Task: estimate the r²SCAN result for Y₃ScAl₄ [Im3̄m].
Answer: lattice constant a 7.099 Å, density 3.895 g/cm³ and mean distance to the nearest neighbour 3.074 Å

Q: What does r²SCAN give for ScNi₃Ga₂ [P6₃/mmc] (-3% uniaxial strain along [0001])?
A: The lattice constant a is 4.077 Å, the lattice constant c is 10.99 Å, the density is 7.567 g/cm³, the mean distance to the nearest neighbour is 2.472 Å, the shortest distance from Sc to its first shell of neighbours is 2.703 Å and the longest distance from Sc to its first shell of neighbours is 2.943 Å.

Q: What does rev-vdW-DF2 give for PAt₃ [R3̄] (-0.75% biaxial strain in the (0001) plane)?
A: The lattice constant a is 7.123 Å, the lattice constant c is 20.30 Å, the density is 7.385 g/cm³, the mean distance to the nearest neighbour is 2.768 Å, the shortest distance from P to its first shell of neighbours is 2.768 Å and the longest distance from P to its first shell of neighbours is 3.051 Å.

Q: What does r²SCAN give for Ti₂PtPdGa₂ [P6̄m2]?
A: The lattice constant a is 4.382 Å, the lattice constant c is 5.472 Å, the density is 9.796 g/cm³ and the mean distance to the nearest neighbour is 2.595 Å.

Task: estimate the GGA-PBEsol result for Ag₃TiF₇ [Cm].
Answer: lattice constant a 8.708 Å, lattice constant b 7.142 Å, lattice constant c 6.010 Å, density 5.311 g/cm³, mean distance to the nearest neighbour 1.987 Å and β of the conventional cell 122.4 °

Q: What does GGA-PBEsol give for ordered PbS₀.₆Se₀.₄ [Immm]?
A: The lattice constant a is 4.227 Å, the lattice constant b is 5.991 Å, the lattice constant c is 21.15 Å, the density is 7.998 g/cm³ and the mean distance to the nearest neighbour is 2.962 Å.

Task: estimate the GGA-PBEsol result for Co₃Pt [I4/mmm] (-1.5% uniaxial strain along [001]).
Answer: lattice constant a 3.627 Å, lattice constant c 14.19 Å, density 13.24 g/cm³, mean distance to the nearest neighbour 2.536 Å, shortest distance from Co to its first shell of neighbours 2.535 Å and longest distance from Co to its first shell of neighbours 2.565 Å

Q: What does HSE06+D3 give for germanium tetrabromide [I4̄2m] (at 3 GPa)?
A: The lattice constant a is 5.296 Å, the lattice constant c is 10.34 Å, the density is 4.493 g/cm³, the mean distance to the nearest neighbour is 2.265 Å, the shortest distance from Br to its first shell of neighbours is 2.265 Å and the longest distance from Br to its first shell of neighbours is 2.265 Å.